Relaxed structures from a DFT study of Fe on Zn's site at the Se core of the 30° Shockley partial in ZnSe (F-43m)

They can include metastable forms and reference structures, such as a clean host or a free molecule. Learned potentials proposed many of the starting structures, and made any amorphous part.

The defect in the dipole's cell (FeSe288Zn287, charge +1, net moment 5 μB), relaxed in r2SCAN:
576
Lattice="21.4935 -19.6491 0.9503 20.2659 19.6491 -1.1305 0 0 16.0278" pbc="T T T"
Se 11.007 9.37 -0.537
Zn 27.239 10.259 -0.522
Se 27.236 12.69 -0.484
Se 15.691 6.113 -0.377
Zn 24.957 6.976 -0.412
Se 17.987 9.385 -0.377
Se 24.938 9.415 -0.43
Zn 13.331 10.179 -0.438
Zn 20.301 10.209 -0.376
Se 13.355 12.653 -0.435
Se 20.311 12.662 -0.354
Zn 15.685 13.46 -0.363
Zn 22.627 13.497 -0.386
Zn 22.726 3.687 -0.267
Se 22.665 6.133 -0.349
Zn 18.005 6.929 -0.344
Se 22.661 15.946 -0.318
Zn 18.072 16.758 -0.27
Se 25.248 -0.425 -0.069
Zn 13.711 0.399 -0.066
Zn 20.615 0.409 -0.083
Zn 27.491 0.464 -0.093
Se 16.168 -3.693 0.147
Zn 18.458 -2.867 0.083
Zn 25.428 -2.884 0.122
Se 27.866 -6.953 0.249
Se 30.204 -3.632 0.232
Se 13.922 -6.968 0.335
Zn 30.186 -6.136 0.324
Zn 11.537 -2.893 0.277
Zn 9.289 -6.157 0.539
Se 9.266 -3.729 0.611
Zn 32.555 -2.918 0.573
Se 37.23 -3.724 0.66
Zn 4.714 -2.859 0.754
Se 39.689 -0.429 0.806
Se 4.804 -0.406 0.861
Se 32.769 -0.42 0.854
Zn 37.412 0.414 0.856
Zn 2.533 0.43 0.951
Zn 9.441 0.32 1.09
Se 37.581 2.863 1.058
Zn 5.116 3.678 1.199
Zn 33.082 3.795 1.202
Se 33.066 6.211 1.271
Zn 30.742 0.668 1.404
Se 9.829 2.777 1.376
Zn 7.517 6.893 1.399
Se 30.754 3.034 1.452
Se 12.17 6.051 1.539
Zn 28.412 7.032 1.458
Se 28.408 9.456 1.469
Zn 26.08 13.505 1.535
Zn 12.192 3.556 1.605
Se 26.132 6.16 1.588
Zn 14.487 6.89 1.616
Se 14.494 9.363 1.573
Se 21.466 9.395 1.626
Zn 16.815 10.184 1.624
Zn 23.772 10.227 1.581
Se 16.838 12.648 1.64
Se 23.771 12.67 1.608
Se 16.957 2.85 1.728
Se 23.9 2.857 1.745
Zn 19.256 3.67 1.747
Zn 26.161 3.726 1.662
Se 19.187 6.122 1.665
Zn 21.49 6.947 1.653
Zn 19.16 13.475 1.655
Se 19.209 15.933 1.724
Zn 21.534 16.776 1.701
Se 21.787 -0.42 1.935
Se 28.709 -0.41 1.936
Zn 17.136 0.4 1.909
Zn 24.066 0.414 1.917
Se 14.857 -0.423 1.953
Se 24.253 -16.768 2.105
Zn 19.639 -15.945 2.133
Se 19.631 -3.683 2.097
Se 26.64 -3.678 2.146
Zn 14.975 -2.869 2.133
Zn 21.931 -2.872 2.085
Se 19.701 -13.494 2.208
Se 26.661 -13.507 2.222
Zn 22.024 -12.672 2.189
Se 22.042 -10.215 2.21
Zn 17.416 -9.39 2.249
Zn 24.363 -9.409 2.227
Se 17.386 -6.947 2.23
Se 24.355 -6.946 2.191
Zn 26.676 -6.153 2.236
Zn 19.692 -6.133 2.18
Zn 28.962 -2.898 2.191
Zn 15.123 -12.642 2.293
Se 29.021 -10.269 2.314
Se 15.104 -10.21 2.33
Se 31.354 -6.959 2.348
Zn 12.746 -6.132 2.333
Se 12.698 -3.704 2.279
Zn 31.338 -9.448 2.402
Zn 10.458 -9.385 2.48
Se 10.444 -6.959 2.528
Zn 33.689 -6.184 2.513
Se 33.734 -3.703 2.579
Zn 8.121 -2.836 2.633
Se 5.822 -3.713 2.736
Zn 36.088 -2.905 2.667
Se 36.235 -0.437 2.846
Zn 40.857 0.418 2.818
Se 1.38 -0.414 2.947
Zn 6.007 0.38 2.871
Zn 33.992 0.461 2.88
Se 8.217 -0.471 2.951
Zn 36.477 3.717 3.075
Se 6.266 2.844 3.198
Se 34.151 2.888 3.184
Zn 31.91 7.028 3.291
Zn 8.659 3.516 3.397
Se 8.674 6.035 3.407
Se 29.59 6.236 3.448
Zn 29.554 3.828 3.471
Zn 10.989 6.881 3.521
Se 11.005 9.368 3.467
Zn 27.238 10.259 3.485
Se 27.235 12.688 3.523
Se 13.438 2.804 3.638
Se 15.691 6.108 3.627
Zn 24.957 6.976 3.596
Se 17.988 9.384 3.629
Se 24.938 9.414 3.577
Zn 13.328 10.178 3.568
Zn 20.302 10.209 3.631
Se 13.355 12.654 3.571
Zn 15.685 13.46 3.643
Zn 22.628 13.498 3.621
Se 27.335 2.889 3.67
Zn 15.735 3.646 3.706
Zn 22.726 3.687 3.74
Se 22.665 6.132 3.658
Zn 18.003 6.926 3.661
Se 20.313 12.663 3.653
Se 22.664 15.947 3.692
Zn 18.074 16.759 3.737
Se 20.439 2.854 3.764
Se 11.435 -0.501 3.855
Se 18.316 -0.416 3.93
Se 25.248 -0.426 3.939
Zn 20.602 0.406 3.919
Zn 27.491 0.464 3.914
Zn 13.648 0.333 3.974
Se 20.77 -16.777 4.127
Zn 23.104 -15.948 4.112
Se 16.15 -3.682 4.146
Se 23.12 -3.684 4.102
Zn 18.444 -2.864 4.088
Zn 25.429 -2.885 4.129
Se 23.173 -13.49 4.188
Zn 18.565 -12.665 4.22
Zn 25.504 -12.684 4.22
Se 18.568 -10.216 4.247
Se 25.529 -10.218 4.234
Zn 20.883 -9.401 4.215
Se 20.863 -6.947 4.186
Zn 16.211 -6.125 4.231
Zn 23.175 -6.143 4.187
Se 30.205 -3.63 4.238
Se 16.246 -13.491 4.284
Zn 13.941 -9.386 4.339
Zn 27.86 -9.427 4.3
Se 13.911 -6.954 4.331
Se 27.865 -6.947 4.254
Zn 30.187 -6.133 4.331
Zn 11.556 -2.838 4.325
Se 11.626 -10.196 4.466
Zn 9.282 -6.132 4.553
Se 9.268 -3.719 4.613
Zn 32.556 -2.917 4.581
Se 37.231 -3.722 4.667
Zn 4.718 -2.854 4.761
Se 39.693 -0.428 4.813
Se 4.81 -0.403 4.881
Se 32.769 -0.42 4.861
Zn 37.415 0.415 4.863
Zn 2.541 0.428 4.964
Se 37.583 2.863 5.065
Zn 5.104 3.685 5.186
Zn 33.082 3.797 5.208
Se 33.066 6.212 5.276
Zn 30.743 0.669 5.409
Se 9.9 2.77 5.442
Zn 7.509 6.914 5.375
Se 30.754 3.034 5.458
Se 12.186 6.093 5.542
Zn 28.411 7.031 5.465
Se 28.407 9.454 5.476
Zn 26.088 13.515 5.538
Zn 12.207 3.617 5.588
Se 26.132 6.159 5.595
Zn 14.504 6.908 5.618
Se 14.501 9.377 5.58
Se 21.468 9.398 5.633
Zn 16.821 10.191 5.629
Zn 23.774 10.233 5.587
Se 16.841 12.654 5.647
Se 23.778 12.677 5.615
Se 16.953 2.853 5.73
Zn 26.161 3.725 5.669
Se 19.186 6.124 5.672
Zn 21.49 6.949 5.66
Zn 19.163 13.479 5.661
Se 19.21 15.935 5.732
Zn 21.535 16.779 5.708
Zn 10.275 0.287 5.776
Se 23.899 2.856 5.752
Zn 19.251 3.672 5.752
Se 21.781 -0.42 5.938
Se 28.71 -0.41 5.943
Zn 17.149 0.405 5.925
Zn 24.062 0.413 5.922
Se 14.879 -0.427 5.98
Se 24.246 -16.767 6.112
Zn 19.642 -15.945 6.14
Se 19.625 -3.681 6.099
Zn 21.927 -2.871 6.089
Se 19.703 -13.494 6.215
Se 26.657 -13.499 6.224
Zn 22.027 -12.673 6.197
Se 22.044 -10.216 6.218
Zn 24.366 -9.411 6.234
Se 17.381 -6.944 6.231
Se 24.357 -6.947 6.199
Zn 26.677 -6.156 6.246
Zn 19.689 -6.131 6.184
Se 26.641 -3.679 6.154
Zn 14.982 -2.867 6.153
Zn 28.962 -2.898 6.199
Zn 15.122 -12.638 6.298
Se 29.019 -10.254 6.314
Se 15.101 -10.204 6.333
Zn 17.414 -9.388 6.254
Zn 12.749 -6.149 6.348
Se 12.712 -3.725 6.299
Zn 31.341 -9.446 6.406
Se 31.355 -6.957 6.354
Zn 10.457 -9.39 6.486
Se 10.443 -6.965 6.531
Zn 33.69 -6.183 6.52
Se 33.735 -3.702 6.586
Zn 8.157 -2.858 6.649
Se 5.841 -3.698 6.743
Zn 36.088 -2.904 6.674
Zn 40.859 0.418 6.827
Se 8.213 -0.434 6.916
Se 36.236 -0.436 6.852
Zn 5.977 0.449 6.878
Zn 33.992 0.462 6.886
Se 1.382 -0.412 6.959
Zn 36.477 3.718 7.08
Se 6.274 2.887 7.192
Se 34.151 2.888 7.19
Zn 31.91 7.026 7.298
Zn 8.665 3.631 7.362
Se 8.667 6.105 7.4
Zn 29.554 3.827 7.478
Se 29.59 6.235 7.455
Zn 11 6.893 7.528
Se 11.009 9.378 7.477
Zn 27.238 10.26 7.491
Se 27.236 12.69 7.529
Se 13.447 2.836 7.636
Se 15.693 6.115 7.636
Zn 24.957 6.976 7.602
Se 17.989 9.387 7.636
Se 24.938 9.415 7.584
Zn 13.332 10.182 7.576
Zn 20.303 10.211 7.638
Se 13.356 12.657 7.579
Zn 22.63 13.5 7.627
Se 27.335 2.889 7.677
Zn 15.754 3.657 7.714
Zn 22.725 3.687 7.747
Se 22.665 6.133 7.665
Zn 18.006 6.93 7.669
Se 20.315 12.664 7.66
Zn 15.687 13.462 7.651
Se 22.668 15.949 7.697
Zn 18.074 16.759 7.744
Se 20.438 2.854 7.769
Se 18.326 -0.418 7.943
Se 25.247 -0.426 7.943
Zn 20.609 0.408 7.929
Zn 27.49 0.464 7.92
Se 11.454 -0.458 7.954
Zn 13.696 0.401 7.966
Se 20.77 -16.777 8.136
Zn 23.104 -15.947 8.121
Se 23.119 -3.684 8.106
Zn 18.451 -2.866 8.096
Zn 25.428 -2.884 8.134
Se 23.175 -13.49 8.197
Zn 18.565 -12.664 8.225
Zn 25.509 -12.687 8.23
Se 25.531 -10.22 8.244
Zn 20.883 -9.401 8.22
Se 20.861 -6.947 8.19
Zn 16.216 -6.131 8.239
Zn 23.174 -6.142 8.192
Se 16.159 -3.689 8.159
Se 30.205 -3.631 8.246
Se 16.245 -13.489 8.289
Se 18.567 -10.216 8.251
Zn 13.942 -9.393 8.349
Zn 27.863 -9.436 8.313
Se 13.916 -6.961 8.344
Se 27.866 -6.952 8.263
Zn 30.187 -6.135 8.339
Zn 11.539 -2.862 8.291
Se 11.626 -10.199 8.473
Zn 9.286 -6.148 8.553
Se 9.27 -3.727 8.63
Zn 32.556 -2.917 8.587
Se 37.231 -3.722 8.674
Zn 4.722 -2.851 8.761
Se 39.691 -0.428 8.819
Se 4.827 -0.4 8.885
Se 32.769 -0.42 8.868
Zn 37.413 0.415 8.869
Zn 2.553 0.428 8.972
Zn 9.382 0.29 9.055
Se 37.582 2.863 9.072
Zn 5.112 3.68 9.199
Zn 33.082 3.795 9.215
Se 33.066 6.211 9.283
Zn 30.742 0.669 9.415
Se 9.818 2.763 9.375
Zn 7.514 6.898 9.408
Se 30.754 3.033 9.465
Se 12.167 6.048 9.548
Zn 28.412 7.031 9.471
Se 28.408 9.454 9.482
Zn 26.085 13.512 9.545
Zn 12.172 3.552 9.587
Se 26.132 6.16 9.601
Zn 14.485 6.888 9.624
Se 14.493 9.362 9.587
Se 21.467 9.396 9.64
Zn 16.814 10.183 9.636
Zn 23.773 10.23 9.594
Se 23.775 12.674 9.621
Se 16.955 2.849 9.738
Zn 26.161 3.725 9.675
Se 19.186 6.122 9.679
Zn 21.49 6.948 9.667
Se 16.838 12.648 9.654
Zn 19.161 13.475 9.668
Se 19.209 15.933 9.738
Zn 21.535 16.776 9.712
Se 23.9 2.857 9.758
Zn 19.255 3.67 9.76
Se 21.787 -0.421 9.946
Se 28.709 -0.41 9.949
Zn 17.149 0.401 9.93
Zn 24.066 0.413 9.93
Se 14.87 -0.427 9.98
Se 24.251 -16.767 10.12
Zn 19.64 -15.945 10.147
Se 19.631 -3.684 10.107
Zn 21.931 -2.872 10.097
Se 19.701 -13.494 10.221
Se 26.659 -13.504 10.239
Zn 22.025 -12.672 10.202
Se 22.042 -10.216 10.224
Zn 24.363 -9.409 10.24
Se 17.385 -6.948 10.24
Se 24.355 -6.946 10.204
Zn 19.692 -6.134 10.192
Se 26.64 -3.678 10.16
Zn 14.981 -2.873 10.155
Zn 28.962 -2.898 10.205
Zn 15.123 -12.642 10.305
Se 29.02 -10.265 10.332
Se 15.103 -10.209 10.341
Zn 17.416 -9.392 10.261
Zn 26.676 -6.153 10.25
Se 12.7 -3.71 10.296
Zn 31.339 -9.447 10.416
Se 31.354 -6.958 10.363
Zn 12.748 -6.141 10.351
Zn 10.46 -9.393 10.492
Se 10.446 -6.967 10.537
Zn 33.689 -6.184 10.528
Se 33.734 -3.702 10.593
Zn 8.135 -2.824 10.643
Se 5.835 -3.703 10.749
Zn 36.087 -2.905 10.681
Zn 40.858 0.418 10.832
Se 36.234 -0.437 10.858
Zn 6.038 0.37 10.896
Zn 33.991 0.462 10.893
Se 8.268 -0.455 11.029
Se 1.381 -0.414 10.96
Zn 36.477 3.716 11.088
Se 6.256 2.841 11.21
Se 34.151 2.888 11.198
Zn 31.911 7.024 11.305
Zn 8.63 3.529 11.351
Se 8.673 6.032 11.424
Zn 29.555 3.827 11.485
Se 29.59 6.235 11.462
Zn 10.992 6.875 11.528
Se 11.004 9.361 11.483
Zn 27.237 10.254 11.498
Se 27.232 12.684 11.535
Se 13.433 2.807 11.641
Se 15.686 6.104 11.64
Zn 24.956 6.975 11.609
Se 17.986 9.381 11.643
Se 24.936 9.413 11.591
Zn 13.328 10.175 11.581
Zn 20.3 10.208 11.645
Se 13.353 12.65 11.585
Zn 22.627 13.496 11.633
Se 27.335 2.889 11.684
Zn 15.742 3.645 11.715
Se 22.665 6.132 11.672
Zn 18.001 6.924 11.674
Se 20.312 12.661 11.667
Zn 15.684 13.458 11.657
Se 22.662 15.945 11.705
Zn 18.072 16.758 11.749
Se 20.44 2.853 11.777
Zn 22.727 3.687 11.754
Se 18.328 -0.419 11.947
Zn 20.612 0.407 11.934
Zn 27.492 0.464 11.928
Se 11.479 -0.532 12.002
Se 25.249 -0.426 11.952
Zn 13.711 0.369 11.989
Se 20.77 -16.777 12.142
Zn 23.103 -15.947 12.125
Se 23.121 -3.684 12.114
Zn 18.453 -2.867 12.102
Zn 25.43 -2.885 12.143
Se 23.171 -13.49 12.203
Zn 18.565 -12.665 12.233
Zn 25.501 -12.683 12.234
Se 25.528 -10.217 12.25
Zn 20.883 -9.402 12.228
Se 20.863 -6.948 12.198
Zn 16.217 -6.134 12.245
Zn 23.176 -6.143 12.2
Se 16.16 -3.691 12.16
Se 16.246 -13.491 12.297
Se 18.567 -10.217 12.26
Zn 27.857 -9.426 12.316
Se 13.915 -6.96 12.347
Se 27.864 -6.946 12.269
Zn 30.187 -6.134 12.346
Se 30.204 -3.63 12.253
Zn 11.56 -2.929 12.343
Zn 13.943 -9.393 12.353
Se 11.627 -10.2 12.48
Zn 9.283 -6.163 12.561
Se 9.266 -3.743 12.621
Zn 32.555 -2.917 12.595
Se 37.229 -3.724 12.68
Zn 4.714 -2.86 12.768
Se 39.689 -0.429 12.824
Se 4.808 -0.407 12.891
Se 32.769 -0.42 12.875
Zn 37.412 0.415 12.876
Zn 2.535 0.428 12.976
Se 37.582 2.863 13.079
Zn 5.101 3.687 13.198
Zn 33.082 3.795 13.223
Se 33.065 6.211 13.291
Zn 30.742 0.669 13.423
Se 9.9 2.74 13.45
Zn 7.504 6.911 13.391
Se 30.754 3.034 13.472
Zn 28.412 7.029 13.479
Se 28.407 9.453 13.489
Zn 12.246 3.602 13.618
Se 12.178 6.072 13.557
Se 26.132 6.159 13.608
Zn 14.501 6.898 13.633
Se 14.496 9.367 13.593
Se 21.466 9.397 13.646
Zn 16.817 10.186 13.643
Zn 23.773 10.23 13.601
Se 23.775 12.674 13.629
Zn 26.086 13.504 13.553
Se 16.954 2.851 13.743
Zn 26.162 3.724 13.683
Se 19.185 6.123 13.686
Zn 21.49 6.948 13.673
Se 16.838 12.649 13.66
Zn 19.16 13.475 13.675
Se 19.206 15.933 13.745
Zn 21.53 16.776 13.72
Fe 10.182 0.3 13.776
Se 23.9 2.856 13.766
Zn 19.255 3.672 13.765
Zn 17.171 0.406 13.941
Zn 24.066 0.413 13.937
Se 14.898 -0.435 13.991
Se 21.787 -0.42 13.954
Se 28.709 -0.41 13.957
Se 24.245 -16.768 14.128
Se 19.631 -3.684 14.114
Zn 21.932 -2.872 14.104
Zn 19.641 -15.945 14.154
Se 19.701 -13.494 14.229
Se 26.654 -13.501 14.24
Zn 22.025 -12.672 14.211
Se 22.042 -10.216 14.232
Zn 24.363 -9.41 14.249
Se 17.385 -6.949 14.246
Se 24.355 -6.946 14.213
Zn 19.692 -6.134 14.199
Se 26.64 -3.679 14.168
Zn 15.003 -2.88 14.167
Zn 28.962 -2.898 14.213
Zn 15.122 -12.641 14.312
Se 29.017 -10.259 14.329
Se 15.102 -10.208 14.347
Zn 17.415 -9.392 14.268
Zn 26.676 -6.155 14.26
Se 12.729 -3.739 14.325
Zn 31.34 -9.45 14.421
Se 31.354 -6.961 14.369
Zn 12.757 -6.17 14.369
Zn 10.459 -9.398 14.501
Se 10.447 -6.972 14.545
Zn 33.689 -6.186 14.534
Se 33.734 -3.704 14.6
Zn 8.148 -2.912 14.651
Zn 36.087 -2.906 14.688
Se 5.831 -3.704 14.755
Zn 40.851 0.419 14.839
Se 8.194 -0.459 14.919
Se 36.235 -0.437 14.866
Zn 5.934 0.455 14.892
Zn 33.992 0.461 14.901
Se 1.372 -0.414 14.966
Zn 36.476 3.717 15.095
Se 6.276 2.878 15.206
Se 34.151 2.888 15.205
Zn 31.91 7.025 15.314
Zn 8.657 3.621 15.409
Se 8.669 6.091 15.41
Zn 29.555 3.827 15.492
Se 29.59 6.235 15.469
Zn 11.003 6.886 15.549
Se 13.454 2.832 15.663
Se 27.335 2.889 15.692
Zn 15.767 3.657 15.733
Se 20.439 2.854 15.783
Se 11.431 -0.451 15.874
Se 18.332 -0.419 15.959
Se 20.769 -16.777 16.15
Zn 23.103 -15.946 16.137
Se 23.12 -3.683 16.122
Se 23.173 -13.489 16.211
Zn 18.564 -12.665 16.24
Zn 25.505 -12.686 16.246
Zn 20.882 -9.401 16.235
Se 20.862 -6.947 16.206
Zn 23.174 -6.142 16.208
Se 16.245 -13.49 16.304
Se 18.566 -10.216 16.267
Se 25.529 -10.221 16.258
Zn 27.861 -9.437 16.327
Zn 16.22 -6.135 16.254
Zn 13.944 -9.4 16.364
Se 11.626 -10.2 16.49
